Computed values

| formula | symmetry | system | method | remark | change in the relaxed work of separation per Sc atom (its segregation energy from the crystal to the new surface, negative if it embrittles) [eV] | relative change in the relaxed work of separation (from the pure crystal's) [%] | relaxed work of separation (both faces together) [J/m²] |
|---|---|---|---|---|---|---|---|
| GaN | P63mc | cleavage through a sheet of Sc on Ga sites in the (10-10) plane, wurtzite structure, 1.51 Sc per nm² or 1 per 4 primitive cells of the plane, neutral cell, cut between atomic planes 1.84 Å apart, with Ga and N outermost on both sides | DFT-r2SCAN | not checked against measurements | -0.51 | -3.3 | 3.59 |